First-principles data

formula; symmetry; theory; result
NbTaMnO6; P42nm; r2SCAN+U; "nearest-neighbour Nb–O distance 1.98 Å; nearest-neighbour Ta–O distance 1.98 Å; nearest-neighbour Mn–O distance 2.13 Å"
Na2Ni3P2O10H2; C2/m; r2SCAN+U; "nearest-neighbour H–O distance 0.97 Å; nearest-neighbour P–O distance 1.53 Å; nearest-neighbour Ni–O distance 1.95 Å; nearest-neighbour Na–O distance 2.50 Å"
SrBa2Si6O12N2; P-3; r2SCAN meta-GGA; "nearest-neighbour Si–O distance 1.59 Å; nearest-neighbour Si–N distance 1.73 Å; nearest-neighbour Sr–O distance 2.60 Å; nearest-neighbour Ba–O distance 2.86 Å"
Pd3Sr2O8; R-3m; r2SCAN meta-GGA; "nearest-neighbour Pd–O distance 2.01 Å; nearest-neighbour Sr–O distance 2.38 Å"
BaWF7; P21/m; r2SCAN+U; "nearest-neighbour W–F distance 1.92 Å; nearest-neighbour Ba–F distance 2.64 Å"
ThSc3Rb3Te8; R-3m; r2SCAN+rVV10; "nearest-neighbour Sc–Te distance 2.96 Å; nearest-neighbour Th–Te distance 3.13 Å; nearest-neighbour Rb–Te distance 3.61 Å"
kalsilite (AlKSiO4); P63; r2SCAN meta-GGA; "nearest-neighbour Si–O distance 1.62 Å; nearest-neighbour Al–O distance 1.74 Å; nearest-neighbour K–O distance 2.93 Å"
ordered Cd0.2Zn0.8Se; R3m; r2SCAN meta-GGA; "nearest-neighbour Zn–Se distance 2.44 Å; nearest-neighbour Cd–Se distance 2.59 Å"